We ran PBE on YAuSn (10-10) [No. 186] (8.2 Å thick) and found that its density of states within about 0.2 eV of the Fermi level is 0.519 states/eV per atom.
We ran r2SCAN on a neutral In-on-Sc antisite (site 1 of 2) in ordered ScIn0.5Ga0.5O3 [No. 146] (relative to the pure elements, supercell of 40 atoms) and found that its formation energy is 5.00 eV.
We ran PBEsol on Cd2AsCl [P3m1] (remark: without LO-TO splitting) and found that its highest zone-center phonon frequency is 214 cm-1.
We ran PBEsol on HfNiSi2 [No. 31] and found that its formation energy is -0.66 eV/atom.
We ran r2SCAN on BaTaO3 [No. 221] and found that its density of states within about 0.4 eV of the Fermi level is 0.239 states/eV per atom.
When PbBrI [No. 156] is calculated with rev-vdW-DF2, the formation energy is -1.03 eV/atom.
When NaCrS2 [P-3m1] is calculated with MACE-MPA-0 (machine-learned potential), the formation energy is -0.93 eV/atom.
When ZrPtSi2 [No. 31] is calculated with PET-MAD-S 1.6 (machine-learned potential) (remark: without LO-TO splitting), the highest zone-center phonon frequency is 382 cm-1.
We ran PBE on WMo6 (001) [No. 12] (15.7 Å thick) and found that its surface energy is 3.09 J/m2.
We ran PBE0@PBE on a two-dimensional structure of SnSO4 and found that its electron affinity is 2.86 eV.
Measurements on PbS (Fm-3m) find an electron affinity of 4.6 eV (300 K). When a (001) slab of galena (PbS) (9.0 Å thick) is calculated with WC, the electron affinity is 3.46 eV.
When Mg3ZnSi4N8 [P1] is calculated with r2SCAN (remark: doubtful: it includes the strain energy of another functional's geometry), the energy of mixing from MgSiN2 and ZnSiN2 in the Pna21 structure is -1.237 meV/atom.